Q: What does r2SCAN+rVV10 give for the etch step SF4(g) → F (on 2 In) + SF3 (on 1 O) (SF4 breaking its S-F bond) on pristine bixbyite In₂O₃(111) (1.78 nm² surface cell) (remark: not checked against measurements; no saddle was found; the barrier from the intact adsorbed state is unknown)?
A: The activation energy relative to the start of the reaction path is 0.00 eV.

Task: estimate the rev-vdW-DF2//r2SCAN+rVV10 result for the etch step H2O2(g) → H2O (near the surface, with no covalent bond to it) + O (on its neighbour Si and a further Si), with the surface's Si-Si parted (the first reaction of H2O2 near the Ge-Si back bond of (*Si)2(*SiH)GeH) on Si₀.₅Ge₀.₅(100)-(2×1) slab with every dimer atom bonded to a single H (near the site: one Si atom starts bonded to Si at 2.35, Ge at 2.38, Ge at 2.40, Ge at 2.41 Å, 1.22 nm² cell) (remark: r2SCAN+rVV10 missed its lab check on barriers; another bond may react more easily; one random arrangement of the alloy).
Answer: Ea from the adsorbed state 0.46 eV, energy of the transition state relative to the isolated reactants 0.19 eV, reverse barrier 4.94 eV and maximum energy climb along the reaction path, from any state to a later one 0.46 eV

Task: estimate the HSE06-D3(BJ)//r2SCAN+rVV10 result for the reaction GeH3SiH3(g) + H* → GeH3* + SiH4(g) (exchange with a surface group; the molecule's Ge atom gives one of its own H atoms to the leaving group, and takes the surface's) at a surface Ge atom on (110) face of germanium capped with hydrogen atoms (1.36 nm² surface cell) (remark: not checked against measurements).
Answer: Ea from the adsorbed state 1.50 eV, apparent activation energy (TS relative to the separated reactants) 1.14 eV, reverse reaction barrier relative to the adsorbed product state 1.82 eV and Ea,overall incl. desorption (largest energy increase from any state to a later one) 1.50 eV

Q: What does r2SCAN+rVV10 give for the reaction O-H* + O-AlMe(OiPr)* → (O)2Al(OiPr)* + CH4 (later ligand exchange; following O-H* + AlMe2(OiPr) → O-AlMe(OiPr)* + CH4; the grafted Al is bonded to one O and one OH of the surface) on hydroxylated monoclinic HfO2(-111), with 2.3 terminal OH and 2.3 bridging OH per nm² (1.31 nm² cell) (remark: this method missed its lab check on barriers)?
A: The activation energy is 1.70 eV and the reverse reaction barrier relative to the adsorbed product state is 1.03 eV.

Task: estimate the ωB97M-V//r2SCAN+rVV10 result for the reaction O-Co(iPr-amd)* + H2 → O-CoH* + HiPr-amd (co-reactant's ligand exchange; following O-H* + Co(iPr-amd)2 → O-Co(iPr-amd)* + HiPr-amd; the grafted Co is bonded to one O and one OH of the surface; iPr-amd = N,N'-diisopropylacetamidinato) on hydroxylated α-cristobalite SiO₂(101) with 4.9 single silanols per nm² (1.63 nm² surface cell) (remark: r2SCAN+rVV10 missed its lab check on barriers; the reference surface isn't in its lowest form; the reference surface relaxed to a lower form).
Answer: Ea from the adsorbed state 0.70 eV, apparent activation energy (TS relative to the separated reactants) 0.62 eV, reverse reaction barrier relative to the adsorbed product state 0.80 eV and Ea,overall incl. desorption (largest energy increase from any state to a later one) 1.81 eV

Task: estimate the r2SCAN+rVV10 result for the reaction H2O → OH* + H* (dissociative adsorption) on bare Ta(110) surface (1.23 nm² surface cell) (remark: this method missed its lab check on barriers).
Answer: Ea from the adsorbed state 0.12 eV, apparent activation energy (TS relative to the separated reactants) -0.76 eV and reverse barrier 2.75 eV

Task: estimate the rev-vdW-DF2//r2SCAN+rVV10 result for the reaction Te(C2H5)2(g) → TeC2H5* + C2H5* (dissociative adsorption) at the two atoms of one dimer (bare As and bare As) on adsorbate-free c(4×4)β GaAs(001) (central dimer of the block, 1.28 nm² surface cell) (remark: r2SCAN+rVV10 missed its lab check on barriers).
Answer: Ea from the adsorbed state 1.88 eV, apparent activation energy (TS relative to the separated reactants) 1.24 eV, reverse barrier 1.41 eV and overall barrier height, largest energy difference between any state and a later, higher one 1.88 eV

Task: estimate the RPBE//r2SCAN+rVV10 result for the ligand transfer F* + GaCl3 → Cl* + GaFCl2, which hands Cl to a top Mg atom (originally bonded to 5 F) on MgF₂ (110) (1.58 nm² surface cell) (remark: r2SCAN+rVV10 missed its lab check on barriers; no saddle was found; the ligand ends on another atom).
Answer: Ea from the adsorbed state 1.10 eV

Task: estimate the RPBE//r2SCAN+rVV10 result for the ligand transfer F* + Hhfac → hfac* + HF, which hands hfac to a top Al atom (originally bonded to 5 F) on α-AlF3(11-20) (1.39 nm² cell) (remark: r2SCAN+rVV10 missed its lab check on barriers).
Answer: Ea from the adsorbed state 1.25 eV, energy of the transition state relative to the isolated reactants 0.97 eV and activation energy of the reverse reaction, measured from the adsorbed products 0.37 eV

Q: What does HSE06-D3(BJ)//r2SCAN+rVV10 give for the reaction O-H* + (O)2Ti(NMe2)2* → (O)3Ti(NMe2)* + HNMe2 (later ligand exchange; following O-H* + Ti(NMe2)4 → O-Ti(NMe2)3* + HNMe2 and then O-H* + O-Ti(NMe2)3* → (O)2Ti(NMe2)2* + HNMe2; the grafted Ti is bonded to two O of the surface) on hydroxylated anatase TiO₂(001) surface with a terminal OH density of 4.7 nm⁻² (1.28 nm² surface cell) (remark: r2SCAN+rVV10 missed its lab check on barriers; a lower path may exist; the proton has already passed before the step; the starting fragment isn't quite the equation's)?
A: The forward barrier, highest climb from a minimum to a saddle point is 0.73 eV.

Q: What does rev-vdW-DF2//r2SCAN+rVV10 give for the reaction N-H* + Sn(NMe2)4 → N-Sn(NMe2)3* + HNMe2 (first ligand exchange) on Si(100)-(2×1), with one NH2 and one H on each dimer, and every NH2 on the same side of the row (1.18 nm² cell) (remark: r2SCAN+rVV10 missed its lab check on barriers)?
A: The activation energy Ea measured from the adsorbed state is 0.46 eV, the ΔE‡ relative to separated reactants is -0.37 eV, the reverse barrier height measured from the adsorbed product state is 0.40 eV and the overall ΔE‡ including the desorption step (greatest rise from any state to any that follows it) is 0.46 eV.

Q: What does rev-vdW-DF2 on r2SCAN+rVV10 geometries give for the reaction Zr-O + HBr → Zr-Br + H-O of one molecule with one Zr-O bond in amorphous phase of ZrO₂ (local geometry of one site selected for a low transition state: Zr–O 1.96 Å, Zr–O–Zr 146°, 6 O nearest neighbours at the attacked Zr, 2 Zr at the leaving O) (remark: barely checked against measurements; a learned potential made the glass; other bonds change too; probably about 0.2 eV too low, to judge by coupled cluster on molecules; the search is unsure in glasses with a metal; next to no barrier is left with zero-point energy)?
A: The transition-state energy above the molecule's lowest state beside the bond is 0.06 eV.

Task: estimate the r2SCAN+rVV10 result for the etch step (*N)3Si(OH) + H2O(g) → (*N)2Si(OH)2 + *NH (H2O breaking the Si-N back bond, with a neighbouring group of the surface as the proton's relay) on NH₂/NH-terminated β-Si₃N₄(101̄0) (4.5 NH₂/nm², 4.5 NH/nm²) (1.32 nm² surface cell) (remark: this method missed its lab check on barriers).
Answer: Ea (from the adsorbed state) 2.75 eV, E(TS) − E(separated reactants) 2.13 eV and reverse barrier 2.43 eV

Task: estimate the RPBE//r2SCAN+rVV10 result for the reaction O-H* + ZrCl4 → O-ZrCl3* + HCl (first ligand exchange) on hydroxylated α-Al2O3(0001), with 5.1 terminal OH and 5.1 bridging OH per nm² (1.37 nm² cell) (remark: r2SCAN+rVV10 missed its lab check on barriers; other bonds change too).
Answer: activation energy Ea measured from the adsorbed state 1.47 eV and overall ΔE‡ including the desorption step (greatest rise from any state to any that follows it) 1.54 eV

Task: estimate the RPBE//r2SCAN+rVV10 result for the etch step *GaF + HF(g) → *GaF-F + H (on 1 As) (HF splitting its H-F bond; once the site has reacted with 1 HF) on bare In0.5Ga0.5As(110) (1.46 nm² cell) (remark: not checked against measurements; a higher saddle may lie on the way; the alloy is an ordered stand-in).
Answer: Ea (from the adsorbed state) 1.06 eV, E(TS) − E(separated reactants) 0.47 eV and reverse barrier 0.25 eV

Q: What does rev-vdW-DF2//r2SCAN+rVV10 give for the reaction AlCl3 → AlCl2* + Cl* (dissociative adsorption) on adsorbate-free TiN(100) (1.16 nm² surface cell) (remark: r2SCAN+rVV10 missed its lab check on barriers; its electronic state is in doubt)?
A: The Ea from the adsorbed state is 1.15 eV.